RuO2(110)-supported Ni_5 cluster (bare support), lowest total energy among the structures sampled, no cluster-surface reaction
functional: RPBE
remark: the same calculation in r2SCAN+rVV10 missed its lab check; rests on an intact structure that is metastable against reacting with the surface; the slab's magnetism may be an artefact
energy to split into adsorbed clusters of 3 and 2 atoms: 1.88 eV